Calculated properties

Si (110) contacted by Hf<sub>5</sub>Si<sub>3</sub>, with Bi segregation; r2SCAN; interface energy E<sub>int</sub>: 1.24 J m-2
InGaN<sub>2</sub> (010) [wurtzite (10-10)]/4H SiC (11-20) heterointerface; r²SCAN+rVV10 with HSE06 band edges; valence-band offset (film minus the substrate): -0.01 eV; conduction-band offset (film minus the substrate): -1.56 eV
ZnO (0001) contacted by CuAl<sub>2</sub>; r²SCAN with HSE06 band edges (remark: this method failed its lab check); n-type Schottky barrier height: -0.64 eV; p-type Schottky barrier height: 3.14 eV
crystalline TaC gate electrode on ZrO<sub>2</sub>, interfacial oxygen 4.5 nm⁻²; r2SCAN (remark: a learned potential made the glass; this method failed its lab check); effective work function: 5.101 eV